First-principles data

1. GaO (space group P42/m, no. 84): r2SCAN+rVV10 average volume per atom 16 Å³ per atom